Simulation summary

At the PBE+D3 level, K3RbCd4Cl12 in #229 (remark: doubtful: it includes the strain energy of another functional's geometry) shows a ΔE_mix vs. Pm-3m RbCdCl3 and Pm-3m KCdCl3 of -0.049 meV per atom.